Computed values

With r2SCAN+rVV10, we obtain for rhombohedral ThPbCl6 (R-3, #148) a heat of formation of -2.09 eV/atom.

With r2SCAN meta-GGA, we obtain for VCr2Ni9 (P4/mmm) a size of the Cr NMR quadrupolar coupling C_Q of 0.765 MHz and a position of the highest-frequency peak in the chromium NQR spectrum of 0.382 MHz.

With r2SCAN meta-GGA, we obtain for rhombohedral RhV3Hf2 (R-3m, #166) a mean Hf Bader volume of 15.3 Å³, a mean V Bader volume of 14.4 Å³ and a mean Rh Bader volume of 22.9 Å³.

With r2SCAN meta-GGA, we obtain for ScAg2Ga2 (R-3m) an interband imaginary permittivity ε″ at 3 eV of 15 and an interband imaginary permittivity ε″ at 5 eV of 6.4.

With r2SCAN+rVV10, we obtain for cubic GeAs4Se8 (F-43m, #216) a conduction-band density-of-states effective mass of 0.52 m0, a 300 K effective density of conduction-band states N_C of 9.4e+18 cm⁻³, a gap to the next-higher conduction band of 1.18 eV, an effective hole mass of 0.56 m0, a m_dh* of 2.5 m0 and a valence band effective density of states N_v at 300 K of 1e+20 cm⁻³.

With HSE06 hybrid DFT, we obtain for tetragonal CeLaO2Cl2 (P4mm, #99) a theoretical band gap of 3.45 eV.

Calculations on hexagonal MnHf6P2 (P-62m, #189) with r2SCAN meta-GGA yield a mean Bader effective charge Q_B of Hf of 0.98 e, a mean Bader effective charge Q_B of Mn of -1.85 e and a mean Bader effective charge Q_B of P of -2.00 e.

With r2SCAN meta-GGA, we obtain for monoclinic Al8ZnRh2 (C2/m, #12) (remark: metallic, and in good metals electrons carry most of the heat) a B/G of 1.97, a longitudinal elastic wave velocity (v_l) of 6.56 km s⁻¹, a transverse speed of sound of 3.61 km s⁻¹, a mean sound speed of 4.02 km s⁻¹, a T_Debye of 483 K and a minimum lattice thermal conductivity κ_min of 1.2 W m-1 K-1.